DFT results

## Ba-Zn-Ga compound BaZn3Ga (space group I4mm), (100) surface plane, 4.5 Å thick
DFT-LDA results
remark: doubtful: it includes the strain energy of another functional's geometry
surface energy σ: 0.89 J m-2

## Hf-Ti-Cu compound HfTi3Cu2 (space group P4mm), (110) surface plane, 4.2 Å thick
MACE-MPA-0 (machine-learned potential) results
surface energy σ: 1.64 J m-2

## Sr-Mg-Sn compound SrMgSn (space group Pnma), (010) surface plane, 9.7 Å thick
PET-OMAD-S (machine-learned potential) results
surface energy σ: 0.75 J m-2

## Sr-Ag-Zn compound SrAg2Zn (space group R-3m), (11-20) surface plane, 9.1 Å thick
HSE results
remark: doubtful: it includes the strain energy of another functional's geometry
surface energy σ: 0.69 J m-2

## SrV3O8 (space group C2/m), (100) surface, 4.3 Å film
r²SCAN results
surface energy σ: 1.59 J m-2

## cesium zinc arsenide Cs4ZnAs2 (space group R-3m), (11-20) surface plane, 6.2 Å thick
r²SCAN results
surface energy σ: 0.18 J m-2

## Ti5As2S(010) surface (space group Pbam), 15.1 Å thick
r²SCAN results
surface energy σ: 2.00 J m-2

## Mn (space group Cmcm), (010) surface, 13.7 Å film
PET-MAD-S 1.6 (machine-learned potential) results
surface energy σ: 3.44 J m-2

## magnesium cadmium telluride MgCdTe2 (space group Cm), (010) surface plane, 9.2 Å thick
BLYP results
remark: doubtful: it includes the strain energy of another functional's geometry
surface energy σ: 0.23 J m-2

## ZnCaSbH(11-20) surface (space group R-3m), 8.6 Å thick
HISS+SOC results
remark: doubtful: it includes the strain energy of another functional's geometry
surface energy σ: 0.52 J m-2

## SnO2 (space group Fd-3m), (001) surface, 6.7 Å film
DFT-LDA results
remark: doubtful: it includes the strain energy of another functional's geometry
surface energy σ: 1.18 J m-2

## SrGe2 (space group R-3m), (11-20) surface, 8.2 Å film
optPBE-vdW results
remark: doubtful: it includes the strain energy of another functional's geometry
surface energy σ: 0.75 J m-2

## Ca-Au-In-Ga compound CaAuInGa (space group C2/m), (100) surface plane, 10.4 Å thick
PET-OMAD-S (machine-learned potential) results
surface energy σ: 0.68 J m-2

## ScNiSn (space group Pnma), (100) surface, 6.6 Å film
MACE-MPA-0 (machine-learned potential) results
surface energy σ: 1.33 J m-2

## Mg-Pd-In compound Mg3Pd2In (space group P4/mmm), (110) surface plane, 8.7 Å thick
HSE results
remark: doubtful: it includes the strain energy of another functional's geometry
surface energy σ: 0.97 J m-2

## strontium palladium phosphide SrPdP (space group P213), (001) surface plane, 9.5 Å thick
PET-OMat-S (machine-learned potential) results
surface energy σ: 0.82 J m-2